DFT results

## amorphous InGaZnO4 generated with a cooling rate of 3 K/ps, In atom (bonded to 5 O at 2.04 to 2.27 Å), quenched, defect-free, sample ID 1
HSE06 on r2SCAN geometries results
remark: such values missed their lab check, which had only other elements; a learned potential made the glass
C_Q(¹¹⁵In): 200 MHz

## hydroxylated monoclinic ZrO2 (-111) facet with 4.5 μ-OH groups per nm², C atom (in C2H5S; bonded to 3 H and C) of the adsorbed product of the step OH* + EtSH → SEt* + H2O, adsorbed at a surface density of 0.75 × 10¹⁴ per cm²
r2SCAN ΔSCF on r2SCAN+rVV10 geometries results
remark: not checked against measurements; the product may have lower forms
ΔE_B(C 1s) relative to C bonded to 3 H and C in C2H5SH(g): -1.69 eV
initial-state part of the C 1s shift (relative to C bonded to 3 H and C in gaseous EtSH): -0.30 eV
final-state (screening) part of the C 1s shift (relative to C bonded to 3 H and C in gaseous EtSH): -1.39 eV

## Mg/O co-substituted wurtzite Al0.67Sc0.33N (4.17% of cation sites Mg, 4.17% of anion sites O), zero external stress, random alloy modelled by one Al30Sc16Mg2N46O2 SQS
PBEsol results
remark: not checked against measurements
a-axis length: 3.288 Å
unit-cell dimension along the c axis: 4.931 Å

## gas-phase dissociation HfCl4(OMe2) → HfCl3(OMe2) + Cl
r2SCAN-D4//ωB97X-D3(BJ) results
remark: not checked against measurements
bond strength (BDE, 0 K): 5.11 eV

## BHOC(CF3)(CHC(CF3)(O))/Ir(111)
RPBE//rev-vdW-DF2 results
remark: the same calculation in rev-vdW-DF2 missed its lab check; some starts fell apart, so it may be short-lived
ΔE_form against gas-phase BH3, H2O, CH4, HF and H2: 10.15 eV

## acetic acid adsorbed on hydroxylated wurtzite ZnO(0001), with 5.6 bridging OH per nm², coverage 0.92 per nm², reacted: split into C2H3O2 (on Zn) and H (on O), 1 O-H bond opened
rev-vdW-DF2//r2SCAN+rVV10 results
remark: not checked against measurements; the slab has an unscreened polarization field; other products may be lower
adsorption energy with surface reaction, referenced to the gas-phase molecule (exothermic negative): -1.97 eV

## CH3C(C)O on Si-terminated RhSi(011) (MnP prototype, axes b < a < c)
r2SCAN+rVV10//rev-vdW-DF2 results
remark: the same calculation in rev-vdW-DF2 missed its lab check
energy of formation from CH4(g), H2O(g) and H2(g): 3.43 eV

## Ta2N [P-31m], H trapped at a vacancy of Ta, H next to 3 Ta and 1 N
RPBE on rescaled r2SCAN geometries results
remark: not checked against measurements
E_b of interstitial H to the vacancy (no ZPE, E_b > 0 for attraction): 0.67 eV
trapping energy of interstitial hydrogen at the vacancy (positive if trapping is favourable, including r2SCAN zero-point energy): 0.59 eV

## cubic rocksalt (B1) Ga0.75Sc0.25N with 33.3% aluminum substitution on the cation sublattice, zero external stress, random alloy modelled by one Ga20Al16Sc12N48 SQS
LDA results
a-axis length: 4.204 Å

## gaseous CuCp(C2Me2), name: (2-butyne)(cyclopentadienyl)copper
ωB97X-D3(BJ) results
shortest Cu–C bond length (central atom to ligand): 2.004 Å
largest Cu–C separation between centre and ligand: 2.236 Å
C2Me2-Cu-Cp angle: 179 degrees

## wurtzite AlN doped with 8.33% La on the cation sites, fully relaxed, one Al44La4N48 SQS, lowest unconstrained polarization switching pathway found for 48 f.u.
HSE06 on r2SCAN+rVV10 geometries results
remark: not checked against measurements
transition-state energy for polarization switching, relative to the initial polar state: 52.2 meV per formula unit

## monoclinic Hf0.75Zr0.25O2 (P21/c), zero external stress, random alloy modelled by one Hf24Zr8O64 SQS
PBEsol results
shortest pseudocubic lattice parameter: 5.106 Å
intermediate pseudo-cubic cell parameter: 5.183 Å
longest cell edge in the pseudocubic setting: 5.280 Å

## decomposition of adsorbed CHOH to adsorbed CH and adsorbed OH on the Rh(111) surface
rev-vdW-DF2 results
remark: this method missed its lab check
intrinsic activation energy of the surface step, from the adsorbed reactant: 0.56 eV

## non-crystalline In–Ga–Zn oxide with [In]:[Ga]:[Zn] = 3:1:2, Zn atom (bonded to 4 O at 1.99 to 2.06 Å), quenched, defect-free, sample ID 5
LAK on r2SCAN geometries results
remark: such values missed their lab check; a learned potential made the glass; the sign means little, as η is near 1
⁶⁷Zn quadrupolar coupling constant C_Q: 17.1 MHz

## hydrogenated amorphous silicon carbonitride (a-SiCN:H, 39 at.% H, Si36N22C28H54 cell), one NO molecule, guest stationary in the most stable position of one cell, its centre 2.8 Å from the nearest atom of the empty glass, nearest guest–host pair N–H at 2.51 Å
r2SCAN+rVV10 results
remark: the glass is a bond-switching model; the search can miss sites where the gas takes an electron or reacts
highest harmonic normal-mode frequency of the gas species with the glass network fixed: 1960 1/cm
2nd highest harmonic frequency from the guest-only partial Hessian: 140 1/cm
3rd highest harmonic eigenfrequency of the guest with the glass immobilised: 90 1/cm
4th highest harmonic vibrational wavenumber of the guest in the rigid glass: 90 1/cm
5th highest harmonic vibrational wavenumber of the guest in the rigid glass: 60 1/cm

## reaction WOF4(g) + 5 SiH3N(CH3)2(g) → WSi2(s) + 5 CH3NCH2(g) + 2 SiF2(g) + SiO(g) + 10 H2(g)
rev-vdW-DF2 results
remark: this method missed its lab check, putting depositions too far uphill
E_elec(products) − E_elec(reactants): 7.27 eV
ΔG_rxn (200 °C, each gas at 1 bar): -1.35 eV
ΔG_rxn (300 °C, each gas at 1 bar): -2.87 eV
ΔG_rxn (400 °C, each gas at 1 bar): -4.41 eV